First-principles data

Compound; Space group; measured; Functional; Result
ZrSO5; No. 62; -; PBE; atomic volume 16.5 Å³ per atom
A15 V3Pb; -; a = 4.937 Å (A15); PBE; "crystal density 9.417 g cm⁻³; average distance from each atom to its closest neighbor 2.587 Å; lattice parameter a 5.026 Å; average Pb-site bond length (12 nearest neighbors) 2.810 Å"